Ag3SbF12 (P-1), neutral native fluorine interstitial (F_{i}), 32-atom cell by r2SCAN+D3(BJ) => net magnetic moment of the simulation cell (spin only) 1 μ_B, maximum local spin moment 0.590 μ_B
Al3Pd5 (Pbam) by rMS-RPBEl => density of states N(E) averaged over approximately EF ± 0.4 eV 0.327 states/eV per atom
Pb5Sn3Ca4Eu2 (C2) by GGA-PBEsol => density 7.071 g/cc, nearest-neighbor distance averaged over all atoms 3.087 angstrom, lattice parameter a 6.436 angstrom, cell parameter along the b axis 21.03 angstrom, lattice parameter c 6.451 angstrom, conventional-cell β 92.67 deg
InTi4SbN2 (P-6m2), neutral indium on the antimony site (InSb), 32-atom cell, from the pure elements by r2SCAN+D3(BJ) => formation enthalpy 0.0 eV
AlWTi2 (Fm-3m), (1 1 0) face, 11.1 Å film by r²SCAN => surface formation energy 2.4 J/m2
Ag5Cu3Ti (Imm2) by GGA-PBEsol => density of states N(E) averaged over approximately EF ± 0.4 eV 0.703 states/eV per atom, spin polarization P close to the Fermi level 12.63 %, maximum local spin moment 0.509 μ_B, ΔE_mix vs. I4/mmm TiCu8 and I4/mmm TiAg8 80.03 meV atom⁻¹
NiSrSi3 (I4mm) by MACE-MPA-0 (machine-learned potential) => cell volume per atom 17 Å³/atom
Ag3Pt2La (P6/mmm), yttrium-on-lanthanum substitution (YLa), 1 in 6 by optB88-vdW => density of states N(E) averaged over approximately EF ± 0.4 eV 0.345 states/eV per atom
HgSe (Pmmn), (0 0 1) face, 6.4 Å film by HSEsol => conduction band minimum below the vacuum level 4.3 eV
Al5NiTi (P4/mmm) by HSEsol => cell volume per atom 15 Å³/atom
TiAl3-type Pd3In (I4/mmm), Sb substituting for Pd (site 2 of 2), 6.67% Sb by GGA-PBEsol => density of states N(E) averaged over approximately EF ± 0.4 eV 0.418 states/eV per atom
ZnNa2Si2O6 (Fdd2), selenium-on-oxygen substitution (SeO) (site 2 of 3), 1 in 24 by PBE0 => calculated largest energy gap near the Fermi level 5.207 eV, calculated energy gap between occupied and unoccupied states 5.207 eV
Ga2Co3Mn (Cmmm), (0 1 0) face, 17.8 Å film by HSE06 (remark: doubtful) => workfunction 4.6 eV
stannite CdCu2SiTe4 (I-42m), tin-on-copper substitution (SnCu), 1 in 8 by r²SCAN => lattice parameter a 6.240 angstrom, lattice parameter c 12.07 angstrom, ⟨dNN⟩ (dopant site, 4-fold coordination) 3.021 angstrom, volumetric strain based on volume per atom 4.823 %
ZrV2SnSe8 (C2) by rVV10 => cell volume per atom 24 Å³/atom
Co2FeB, slab cut parallel to the (010) plane, about 10 Å thick, with Ni for the outermost Co by r²SCAN => workfunction 4.4 eV